Computed values

Within GGA-PBEsol, Sc₆Ir₃Ni₂Pd intermetallic (Cmmm, no. 65) is found to have a cell volume per atom of 16.1 Å³/atom.
Within GGA-PBEsol, SrRu₂As₂ (strontium ruthenium arsenide) (I4/mmm, no. 139) is found to have a phonon-induced electrical resistivity parallel to the basal plane at 300 K of 47.77 μΩ cm, a c-axis ρe-ph at 300 K of 26.37 μΩ cm, a λ of 0.414 and an electron mean free path at 300 K of 6.242 nm.
Pb2Ge3SeTe4 (Imm2) was studied in LDA, where its calculated energy band gap equals 0.35 eV.
Within MACE-MPA-0 (machine-learned potential), RhCu intermetallic (Pm3̄m, no. 221) is found to have a formation energy of 0.16 eV/atom.
Within GGA-PBEsol, Zn2SeTe (P3m1) is found to have a lowest zone-center optical phonon frequency (negative if imaginary) of 27.73 cm⁻¹.
tialite (Al₂TiO₅) (uniaxial strain ε = -2.4% along [010]) was studied in GGA-PBEsol, where its strain-induced change in total energy equals 5.130 meV per atom and its longitudinal stress in uniaxial tension (+) or compression (−) equals -6.723 GPa.
MoTa₂W₃ intermetallic (Cmm2, no. 35) was studied in EAM (force field), where its polycrystalline shear modulus in the Voigt-Reuss-Hill approximation equals 112.8 GPa, its E_VRH equals 295.4 GPa, its polycrystalline Poisson's ratio ν (Hill average) equals 0.310, its isotropic aggregate VP equals 4.909 km/s, its transverse acoustic velocity vT in polycrystalline form equals 2.577 km/s and its θD^el equals 337.4 K.
fluorite-type NiSi₂ (under biaxial strain of +3.6% in the (111) plane) was studied in LDA (remark: without LO-TO splitting), where its top zone-centre optical mode equals 335 cm⁻¹.
Within r²SCAN, WRu2Zn (Fm-3m) (at 10 GPa) is found to have a cell length a of 6.011 angstrom, a mass per unit volume of 13.80 g/cm3, an average nearest-neighbor distance of 2.603 angstrom, a minimum distance from W to its nearest neighbors of 2.603 angstrom, a distance from tungsten to the furthest atom in its first coordination sphere of 2.603 angstrom and a volume strain εV of -3.255 %.
LaYCu₂O₄ (lanthanum yttrium copper oxide) (P3̄m1, no. 164) was studied in AM05, where its cell volume per atom equals 16.7 Å³/atom.
Ba₄Zr₃PbO₁₂ (barium zirconium lead oxide) (Im3̄m, no. 229) was studied in HSE, where its cell volume per atom equals 14.9 Å³/atom.
Within GGA-PBEsol, K₄InIBr₄ (I4/m, no. 87) is found to have a θD^el of 150.0 K.
Rb₂Na₂SeTe (P4mm, no. 99) was studied in HSE, where its formation energy equals -1.15 eV/atom.
Within OFR2, LaYGaAl intermetallic (F4̄3m, no. 216) is found to have a cell volume per atom of 24.3 Å³/atom.
Cd3Zn3S2Te4 (Cm) was studied in PET-OMAD-S (machine-learned potential), where its formation energy equals -0.44 eV/atom.
V4Cr2N3 (C2) (on the lattice of Nb2V4N3) was studied in r²SCAN (remark: doubtful), where its density of states within about 0.2 eV of the Fermi energy equals 0.767 states/eV per atom, its spin polarization P close to the Fermi level equals 25.14 % and its highest spin magnetic moment among all atomic sites equals 2.243 μB.